Calculated properties

At the PBEsol level, the band of the Ge-H stretch of GeH bonded to three Si (one mode per cell) at the reacting site before the step Br* + H* → HBr(g) (at neighbouring atoms of two dimers in one row (Ge-Br and Ge-H)) on otherwise H-covered Si(001)-2×1 (2.4 nm² cell) shows a harmonic wavenumber of 2028 cm-1.

According to ωB97M-V//r2SCAN+rVV10, the ligand transfer O* + COF2 → O-COF* + F*, which hands F to a top Mg atom (originally bonded to 5 O) on adsorbate-free MgO(100) (1.41 nm^2 surface supercell) (remark: not checked against measurements) has an adsorption energy before reaction (negative if bound) of -1.40 eV and a reaction energy (from the separated reactants to the product) of -0.75 eV.

At the r2SCAN+rVV10 level, Hf on Cd's site in zinc-blende CdTe (space group F-43m) (remark: the spin is unsure) shows a unpaired electrons (charge +2) of 0.0 and a unpaired electrons (charge +1) of 1.

According to rev-vdW-DF2 on r2SCAN+rVV10 geometries, one Kr atom in glassy Al$_{2}$SiO$_{5}$ (deepest energy well in a single cell, centered 2.55 Å from the closest atom of the undisturbed matrix, with a closest contact of 2.76 Å between Kr and O) (remark: not checked against measurements; a learned potential made the glass; bonds of the glass change; counted from a lower form of the glass) has a solution energy (from the free gas, negative if bound) of 1.23 eV.

According to PBEsol ΔSCF on r2SCAN+rVV10 geometries, a surface O atom (bonded to Si, and to Ga of the adsorbate; 0.3 Å below the adsorbate-free surface's top heavy atom) beside the adsorbed product of the step O-GaEt2* → O-Ga(CH2CH2)* + C2H6 (earlier: GaEt3 binds at O-H and loses Et as C2H6) on α-cristobalite SiO2(101) with 4.9 single silanols per nm² (coverage 0.61 per nm²) (remark: its lab check passed, but had no case like this; the product may have lower forms) has a core-level O 1s binding energy (from the vacuum level of the adsorbate-free surface, calibrated to one measured line) of 536.86 eV and a core-level O 1s binding-energy shift (relative to the substrate's own line) of -1.08 eV.

According to ωB97X-D3(BJ), the gas-phase ligand exchange Cu(P(CH3)3)(acac) + SiH2Cl2 → Cu(P(CH3)3)Cl + SiH2ClOC(CH3)(CHC(CH3)(O)) (acac: acetylacetonate) has an activation entropy at 298 K and 1 bar (from separated reactants, singlet path) of -202.2 J/(mol K) and a zero-point contribution to the activation enthalpy (from separated reactants, singlet path) of 6.2 kJ/mol.

At the HSE06 level, the point defect Mn$_{\mathrm{Zn}}$ in ZnMgO$_{2}$ (space group Pmc2$_{1}$) (chemically ordered alloy, elemental reservoirs (Δμ$_{i}$ = 0 for all species)) (remark: a hybrid suits this metal reservoir poorly; not checked against measurements) shows a formation energy with Fermi level in mid gap of -1.11 eV, a most stable charge with Fermi level in mid gap of 0.00 e, a formation energy with Fermi level at valence band top (charge +2) of -3.16 eV, a formation energy with Fermi level at valence band top (charge +1) of -2.73 eV and a formation energy with Fermi level at valence band top (charge 0) of -1.11 eV.

At the rev-vdW-DF2 level, the band of the bend of OH bonded to Hf (one mode per cell) at the reacting site before the step O-H* + SiH3(NSi2H6) → O-SiH3* + disilazane on HfO$_{2}$($\bar{1}$11) (monoclinic, hydroxylated, terminal OH 2.3/nm², bridging OH 2.3/nm²) (supercell cross-section 1.3 nm²) (remark: such values missed their lab check in r2SCAN+rVV10) shows a harmonic wavenumber of 682 cm-1.

According to binary-encounter-Bethe (BEB) theory on G0W0 levels//ωB97X-D3(BJ), gaseous Re(OH)2 (name: dihydroxorhenium) (remark: not checked against measurements; a ground state's spin is unsure) has a total electron-impact ionization cross section at 50 eV of 9.99 Å², a total electron-impact ionization cross section at 70 eV of 10.5 Å², a total electron-impact ionization cross section at 100 eV of 10.3 Å², a total electron-impact ionization cross section at 200 eV of 8.39 Å², a total electron-impact ionization cross section at 500 eV of 5.06 Å² and a total electron-impact ionization cross section at 1000 eV of 3.10 Å².

At the r2SCAN with semicore states level, a Zn atom (bonded to 4 O at 1.92 to 2.01 Å) in amorphous oxide with a metal composition of In:Ga:Zn = 2:3:1 (pristine structure from quench run 6) (remark: such values missed their lab check; a learned potential made the glass) shows a quadrupole coupling C_Q of ⁶⁷Zn of -17.9 MHz.

At the ωB97X-D3(BJ) level, the gas-phase insertion Ta(CH3)3Cl2 + GeH2 → Ta(GeH2CH3)(CH3)2Cl2 shows a transition-state entropy at 298 K and 1 bar (relative to the separated reactants, singlet path) of -161.6 J/(mol K) and a zero-point contribution to the transition-state enthalpy (relative to the separated reactants, singlet path) of 10.5 kJ/mol.

According to TASK, an O vacancy with added 2 F near the interface of amorphous HfO2 on amorphous In2O3 (0.6 Å into the amorphous In2O3 from interface 1) (remark: one site in one model; a metastable level in HSE06; the glass itself may hold the carrier; involves a charge at which the stack's own anions bond to each other; the same calculation in HSE06 missed its lab check) has a transition level above valence band of amorphous In2O3 (+2/+1) of 0.04 eV.

At the PBEsol on r2SCAN+rVV10 geometries level, a short-circuited capacitor of tetragonal P4mm PbTiO$_{3}$ (001) between a SrO-terminated SrRuO$_{3}$(001) bottom electrode and an Au(001) top electrode (film of 17 cation planes, TiO$_{2}$-terminated on both sides, cubic SrRuO$_{3}$ perovskite and fcc gold adopting the film's in-plane lattice, abrupt single-domain model, polarized away from the top interface) (remark: the same calculation in HSE06 missed its lab check; the top electrode is strained by up to 5.7%; sensitive to the k-mesh; carriers spilled into the film in r2SCAN+rVV10, so barriers and fields reflect a pinned band edge, not the interface) shows an electron barrier (interface that the polarization points away from) of 0.78 eV, an electron barrier (interface that the polarization points toward) of -0.34 eV, a hole barrier (interface that the polarization points away from) of 0.83 eV and a hole barrier (interface that the polarization points toward) of 1.95 eV.

At the LAK on r2SCAN geometries level, AlSb (F-43m) at 6.25% Te occupancy of the Sb site (1.1×10²¹ Te atoms per cm³) (periodic doping, neutral charge state, lattice vectors held at pristine r2SCAN+rVV10 values, SOC off) (remark: the same calculation in HSE06 missed its lab check) shows a calculated change in the band gap on doping (between the host-like band edges) of 0.024 eV.

At the LAK on r2SCAN geometries level, a Ga atom (neighbours O at 1.83, 1.83, 1.86 and 1.86 Å; nearest metal Ga at 3.05 Å; 4.16 Å from the defect) at an O vacancy with one H 3.2 Å away (charge 0; as H on metal; the missing O was bonded to 2 Ga and 1 Zn; the metals nearest to the vacant site are Ga at 1.6 Å, Zn at 1.7 Å, Zn at 2.6 Å, Ga at 3.1 Å and Ga at 3.2 Å) in amorphous Ga-Zn oxide (Ga:Zn = 1:1) (remark: a learned potential made the glass; this form is never the stable one in HSE06) shows a net s spin on the atom (in its PAW sphere) of 0.002 electrons, a net p spin on the atom (in its PAW sphere) of 0.002 electrons and a net d spin on the atom (in its PAW sphere) of 0.001 electrons.

According to r2SCAN, one impact of a neutral 25 eV Ar atom on initially bare TiN(100), after adding 8.4 Cl per nm² (normal incidence, impact parameter 1.36 Å to Cl (2.2 Å above the top) and 1.01 Å to N (0.3 Å below the top), slab at 0 K) (remark: not checked against measurements; one trajectory, not a mean) has a lasting energy change (of the relaxed slab and whatever left it, at rest, over the untouched slab and the free projectile) of 0.91 eV.

According to rev-vdW-DF2, adsorbed cyclo-CH$_{2}$CH$_{2}$CHCHCH$_{2}$CHCHCH on the (111) surface of platinum (remark: this method missed its lab check) has a formation energy (against CH4(g) and H2(g)) of 6.10 eV.

According to r2SCAN, Zn at the coincidence-site interface formed by Mo(110) and 3C-SiC(111) with Si termination (0.84 nm² of interface per solute atom, surface cell ratio 6:5, relative rotation 19.5°, residual SiC strain 2.3% / 0.2%) (remark: this method missed its lab check; an idealized interface, with no sites tried inside the SiC) has a Rice-Wang change in the work of separation per solute atom (negative if embrittling) (solute on the Mo fracture surface) of -1.22 eV and a change in the work of separation per area (solute on the Mo fracture surface) of -0.23 J/m².

According to r2SCAN molecular dynamics, a recoiling N atom in GaN (space group P63mc) (wurtzite structure, bonded to 4 Ga, 192-atom cell at 0 K, kicked along [-0.37 1 -0.63 0.32], 20° from pointing at a bonded neighbour, on a line that passes 0.7 Å from the Ga atom 1.8 Å ahead, one trajectory after a recoil of 29.7 eV) has a distance of the struck atom from its site (at 2.78 fs) of 0.55 Å, a distance of the struck atom from its site (at 3.92 fs) of 0.74 Å, a distance of the struck atom from its site (at 5.11 fs) of 0.91 Å, a distance of the struck atom from its site (at 8.22 fs) of 1.11 Å, a distance of the struck atom from its site (at 12.12 fs) of 1.36 Å and a distance of the struck atom from its site (at 17.91 fs) of 1.90 Å.

According to HSE06 on r2SCAN geometries, a Ga atom (neighbours O at 1.86, 1.86, 1.97 and 2.01 Å; nearest metal Ga at 2.66 Å; 1.8 Å from the defect) at an O vacancy with one H 3.0 Å away (charge 0; as H on metal; the missing O was bonded to 3 Ga; the metals nearest to the vacant site are Ga at 1.2 Å, Ga at 1.8 Å, Ga at 2.5 Å, Ga at 3.1 Å and Ga at 3.2 Å) in non-crystalline Ga$_{2}$O$_{3}$ (remark: a learned potential made the glass; this form is never the stable one in HSE06) has a net s spin on the atom (in its PAW sphere) of 0.022 electrons, a net p spin on the atom (in its PAW sphere) of 0.033 electrons and a net d spin on the atom (in its PAW sphere) of 0.022 electrons.

At the rev-vdW-DF2 level, the band of the O-H stretch of OH bonded to Hf (one mode per cell) at the reacting site after the step O-H* + O-Hf(OH)3* → (O)2Hf(OH)2* + H2O (earlier: HfCl4 binds at O-H and loses Cl as HCl, then H2O replaces the grafted group's Cl with OH, releasing HCl (three times)) on hydroxylated α-Al2O3(0001), with 15.3 bridging OH per nm² (1.4 nm² cell) (remark: the product may have lower forms) shows a mean length of the stretching bonds of 0.969 Å.

At the r2SCAN+rVV10 level, Mg-doped rock-salt BaO (1 Mg replacing Ba in 16 formula units) (fully optimized at 0 GPa, space group R3m, pseudocubic axes chosen so that a ≤ b ≤ c) (remark: not checked against measurements; includes local shifts around the defects) shows a mean polar displacement of Ba along a of 0.057 Å, a mean polar displacement of Ba along b of 0.057 Å and a mean polar displacement of Ba along c of 0.057 Å.

According to RPBE on rescaled r2SCAN geometries, a freestanding nanowire (growth direction [10$\bar{1}$0], diameter 0.58 nm) of NbSi$_{2}$ (space group P6$_{2}$22) (wire stoichiometry Nb$_{5}$Si$_{10}$, 15 atoms in the 1D unit cell, temperature 300 K, axial current flow) (remark: not checked against measurements; partly reconstructed from the ideal cut) has a ballistic conductance (Fermi level shifted by -0.2 eV) of 0.103 G₀, a ballistic conductance (Fermi level shifted by -0.1 eV) of 0.839 G₀, a ballistic conductance (Fermi level shifted by +0.1 eV) of 0.752 G₀ and a ballistic conductance (Fermi level shifted by +0.2 eV) of 1.00 G₀.

According to r2SCAN+rVV10, Mg-for-Cu substitution at the Al-terminated θ-CuAl$_{2}$(001) ∥ 2L graphene CSL interface (1 solute atom/1.08 nm², supercell matching 3:20 surface cells, rotation θ = 15°, ε(graphene) = 3.5%, -0.4%) (remark: not checked against measurements; an idealized interface, with no sites tried inside the graphene; a lower, rearranged form isn't counted; may depend strongly on the coverage; a lower, rearranged form on a fracture surface isn't counted) has a free-surface segregation energy from a substitutional site in bulk CuAl2 (negative if bound) (solute on the CuAl2 fracture surface) of -0.41 eV.

At the PBEsol level, diffusion of the interstitial H along the coincidence interface of Si-terminated CoSi2(111) with N-terminated WC-type TaN(0001) (surface cell ratio 7:12, misorientation 10.9°, ε1 = -2.2% and ε2 = -2.2% in TaN) (remark: the same calculation in r2SCAN missed its lab check; an idealized interface; a lower structure may exist; the clean interface may be only metastable) shows a migration barrier (along [-101]) of 1.06 eV, a migration barrier (along [1-21]) of 1.06 eV, a migration barrier in the easiest direction minus the bulk's of 0.76 eV and a migration barrier in the easiest direction minus the bulk's, plus the segregation energy of -0.02 eV.

According to DD-RSH-CAM, the point defect N$_{\mathrm{As}}$ in Al$_{4}$Sb$_{3}$As (space group P$\bar{4}$3m) (alloy with ordered site occupancies) has a distance from the N atom to its nearest neighbour, Al (charge 0) of 2.03 Å and a displacement of the N atom from the lattice site (charge 0) of 0.01 Å.

At the r2SCAN level, a Si$_{\mathrm{N}}$-Mg$_{\mathrm{Si}}$ pair in beta-Si$_{3}$N$_{4}$ (space group P6$_{3}$/m) (charge state -1, C1 symmetry) (remark: the structure may be metastable in r2SCAN) shows a mean distance from Mg to 3 N neighbours (for the defect's Mg) of 1.927 Å and a net spin moment of 0 μB.

At the harmonic transition-state theory on rev-vdW-DF2 level, the reaction CH3CH2I* → CH2CH2I* + H* on Mo(110) precovered with 4.5 N(CH3)2 per nm² (1.12 nm² cell) (remark: this method missed its lab check on clean surfaces' barriers; the layer rearranges into a higher form than its reference, and a lower one may exist; a lower path, on which other bonds change too, may exist; may be too fast, as any rise to the separated fragments isn't counted; a reactant or product has no intact minimum) shows a log10 of the reaction probability per collision from the gas (300 °C, if the layer doesn't block it) of -6.8.

At the r2SCAN level, one impact of a neutral 25 eV Ar atom on Si–H-terminated 4H-SiC(0001) (one H on each outermost Si) (normal incidence, aim point 0.1 Å from the highest-lying Si, line–atom distances 0.10 Å (H, 1.5 Å above top) and 0.10 Å (Si, at top), 0 K slab, at the peak of the force on the projectile) (remark: not checked against measurements; one trajectory, not a mean) shows a potential energy (relative to the slab at rest and the projectile far away) of 8.08 eV.

According to r2SCAN+rVV10//rev-vdW-DF2, the cleavage of CF$_{3}$C(O)CC(CF)O* into CC(O)CC(CF$_{3}$)O* and F* on the Al/Cu-terminated (101) surface of θ-phase CuAl$_{2}$ (remark: not checked against measurements) has a reaction energy (each species adsorbed separately) of -2.39 eV.

According to r2SCAN+rVV10, the W/o-Hf$_{0.5}$Zr$_{0.5}$O$_{2}$/W stack in short circuit ((001)-oriented Pca2_1 film, (110)-oriented metal) (8 cation planes thick, ordered alloy, bcc W strained to fit the film, abrupt single-domain model, polarization counted from cubic fluorite, polarized from bottom to top, with one added O atom in the bottom electrode, one per 79 Å², neutral cell, planes counted from the interface that the polarization points away from) (remark: not checked against measurements; the added atom left the layer that it was put in) has a defect-induced band shift relative to the Fermi level in cation plane 1 of -0.02 eV, a defect-induced band shift relative to the Fermi level in cation plane 2 of 0.01 eV, a defect-induced band shift relative to the Fermi level in cation plane 3 of 0.01 eV, a defect-induced band shift relative to the Fermi level in cation plane 4 of 0.01 eV, a defect-induced band shift relative to the Fermi level in cation plane 5 of 0.01 eV and a defect-induced band shift relative to the Fermi level in cation plane 6 of 0.01 eV.

At the r2SCAN level, an In atom (bonded to 5 O; 3.50 Å from the defect) at an O vacancy (charge 0; the missing O was bonded to 3 In and 1 Ga; nearest metals Ga at 1.6 Å, In at 2.0 Å, In at 2.3 Å, In at 2.7 Å and Ga at 3.4 Å) in amorphous In-Ga-O with In:Ga = 3:1 (remark: such values missed their lab check, which had only other elements; a learned potential made the glass; it may ionize in a larger cell) shows a quadrupole coupling C_Q of ¹¹⁵In of 178 MHz and a field-gradient asymmetry η of 0.61.